Calculated properties

With r2SCAN+U, we obtain for monoclinic Ba2CoSi2O7 a second-order elastic constant C11 of 156 GPa, a second-order elastic constant C12 of 54.2 GPa, a second-order elastic constant C13 of 64.5 GPa, a second-order elastic constant C22 of 128 GPa, a second-order elastic constant C23 of 51.1 GPa and a second-order elastic constant C33 of 138 GPa.